Q: What does r2SCAN+rVV10 give for a Mn substitutional on Ru (Mn(Ru)) (next to 3 Al, 1 Co, 7 Cu and 3 Ru) in AlCu4CoRu2 [R3m, rhombohedral] (1 out of 8)?
A: The density of states within about 0.4 eV of the Fermi level is 0.495 states/eV per atom, the spin polarisation near the Fermi level is -7.55 %, the net spin moment of the cell is 16.08 μB and the largest spin moment on one atom is 3.651 μB.

Q: What does rev-vdW-DF2 give for ordered Hf0.5Ti0.5Se1.5Te0.5 [P2_1/m, monoclinic]?
A: The density of states within about 0.4 eV of the Fermi level is 0.401 states/eV per atom.

Task: estimate the DFT (PBEsol) result for Pt substituting for Mo in TiMoSi [Pnma] (1 in 8).
Answer: density of states within about 0.4 eV of the Fermi level 0.595 states/eV per atom

Task: estimate the r2SCAN meta-GGA result for a neutral Se-site vacancy (v(Se)) (site 6 of 7) in Pt3VSSe7 [Pm, monoclinic] (cell size N_atoms = 24).
Answer: density of states within about 0.4 eV of the Fermi level 0.251 states/eV per atom, spin polarisation near the Fermi level 30.42 %, net spin moment of the cell 2.574 μB and largest spin moment on one atom 1.448 μB

Q: What does BEEF-vdW give for a neutral Ni-site vacancy (V(Ni)) (10-fold site) in Cu6Ni6La [C2/m, monoclinic] (cell size N_atoms = 26)?
A: The density of states within about 0.4 eV of the Fermi level is 0.785 states/eV per atom.

Task: estimate the HSEsol result for a Fe substitutional on Pt (Fe(Pt)) in In5PtCa [P4/mmm, tetragonal] (1 out of 4).
Answer: density of states within about 0.4 eV of the Fermi level 0.306 states/eV per atom, spin polarisation near the Fermi level -3.30 %, net spin moment of the cell 2.498 μB and largest spin moment on one atom 2.903 μB

Q: What does HSE06 hybrid DFT give for a neutral As vacancy in HfNi7As2 [I4/mmm] (50-atom cell)?
A: The density of states within about 0.4 eV of the Fermi level is 0.292 states/eV per atom.

Task: estimate the HSE06 hybrid DFT result for a neutral H interstitial in LaPdAgSn2 [P4/nmm] (30-atom cell).
Answer: density of states within about 0.4 eV of the Fermi level 0.328 states/eV per atom